DFT results

Crystal, Symmetry, Case, Method, Remark, ΔH_f [eV per atom], experiment
Nb2TaPbO6, Amm2, -, SevenNet-l3i5 (machine-learned potential), -, -1.90, -
orthorhombic ZnGeN2, -, -, revPBE, -, -0.04, -
Cd2SSe, -, two-dimensional crystal, LAK, doubtful: it includes the strain energy of another functional's geometry, -0.55, -
WMo3S8, Pmm2, -, vdW-DF-C09, doubtful: it includes the strain energy of another functional's geometry, -1.26, -
Bi2SbSe3, P3m1, -, LDA, -, -0.25, -
Co4TaNb, F-43m, -, AM05, doubtful: it includes the strain energy of another functional's geometry, -0.26, -
La2MnSiO6, P4/mmm, -, optB88-vdW, doubtful: it includes the strain energy of another functional's geometry, -3.16, -
YGe2TaO8, I-4m2, -, LDA, doubtful: it includes the strain energy of another functional's geometry, -2.70, -
L12 Au3Cu, -, -, WC, -, -0.01, Au3Cu (phase not stated): formation enthalpy -0.0417 eV/atom (298 K)
Al4In2PAs5, Cm, -, MACE-MPA-0 (machine-learned potential), -, -0.40, -
ZrHfSr2O6, Pmna, -, PBE, -, -3.36, -
PbZrBa2O6, P4/mmm, -, vdW-DF-C09, -, -2.81, -
VN, P63/mmc, P63/mmc starting geometry, PBE, -, -1.12, "VN (cubic, Fm-3m): formation enthalpy -217.1 kJ/mol (298 K)"
Mg2CaHgO4, R3m, -, SevenNet-l3i5 (machine-learned potential), -, -2.05, -
Ga4Sb3As, P3m1, -, PBEsol, doubtful: it includes the strain energy of another functional's geometry, -0.10, -
PbPt3S4, Pmmm, -, PET-OMAD-S (machine-learned potential), -, -0.34, -
CuPbO2, P4mm, -, rev-vdW-DF2, -, -0.91, -
Ba2Hf7O16, R-3, -, SevenNet-l3i5+D3(BJ) (machine-learned potential), -, -3.52, -
β-GaAlO3, -, -, PBE, -, -2.38, -
ZrHf2O6, Immm, -, LDA, doubtful: it includes the strain energy of another functional's geometry, -3.84, -
InTaC2, P63mc, -, PBEsol, -, 0.50, -
AlInYN3, P4mm, -, rev-vdW-DF2, doubtful: it includes the strain energy of another functional's geometry, -0.85, -
Ga2AlSb2As, P3m1, -, PBEsol, -, -0.18, -
PbSnCl4, P2/m, -, rev-vdW-DF2, -, -1.20, -
HfTaC2, R-3m, -, PBE, -, -0.86, -
Ga2InSb3, P3m1, -, PBEsol+D3(BJ), -, -0.03, -
Zr4S7Se, R3m, -, PET-MAD-S 1.6 (machine-learned potential), -, -1.79, -
SnSi4C5, P3m1, -, WC, doubtful: it includes the strain energy of another functional's geometry, 0.04, -
MoCu, R-3m, -, r²SCAN+rVV10, -, 0.38, -
In2TeSe, R3m, -, LDA, -, -0.39, -
MoVGe2Si2, F222, -, PET-OMat-S (machine-learned potential), -, -0.26, -
InAlBi2, P3m1, -, SevenNet-l3i5 (machine-learned potential), -, 0.06, -